DFT results

According to harmonic transition-state theory on rev-vdW-DF2, the formation of NH2* and H* from NH3* on the Mo(110) slab with EtCp preadsorbed at a surface density of 2.3 nm⁻² (lateral cell area: 1.75 nm²) (remark: this method missed its lab check on clean surfaces' barriers; any barrier to entering the layer is left out) has a log₁₀ of the reaction probability per gas-surface collision at 300 °C, without blocking by the layer of -2.8. At the harmonic transition-state theory on r2SCAN+rVV10//rev-vdW-DF2 level, the decomposition of surface-bound CH3CH2OH to surface-bound CH3CH2O and H on Ru(0001) with 9.8 coadsorbed CO per nm² (lateral cell area: 1.02 nm²) (remark: the same calculation in rev-vdW-DF2 missed its lab check on clean surfaces' barriers; the barrier may be too high, as the path starts above the reactants' lowest state; any barrier to entering the layer is left out) shows a log₁₀ of the reaction probability per gas-surface collision at 300 °C, without blocking by the layer of -2.3. According to harmonic transition-state theory on optB88-vdW//rev-vdW-DF2, the reaction N2H4* → 2 NH2* on Ir(211) precovered with 1.6 hfac per nm² (1.82 nm² cell, hfac: hexafluoroacetylacetonate) (remark: the same calculation in rev-vdW-DF2 missed its lab check on clean surfaces' barriers; any barrier to entering the layer is left out) has a log₁₀ of the reaction probability per gas-surface collision at 300 °C, without blocking by the layer of 0.0. At the harmonic transition-state theory on r2SCAN+rVV10//rev-vdW-DF2 level, the reaction Ti(N(CH3)2)2Cl2* → Ti(CH3NCH2)(N(CH3)2)Cl2* + H* on Si-terminated C54-TiSi2(111) precovered with 7.3 CH3 per nm² (lateral cell area: 1.36 nm²) (remark: the same calculation in rev-vdW-DF2 missed its lab check on clean surfaces' barriers; the layer has a lower arrangement that the search missed; the surface itself rearranges; counts from the reactant's rearranged layer; may include a further rebuilding of the surface; may be too fast, as any rise to the separated fragments isn't counted) shows a log₁₀ of the reaction probability per gas-surface collision at 300 °C, without blocking by the layer of -15.1.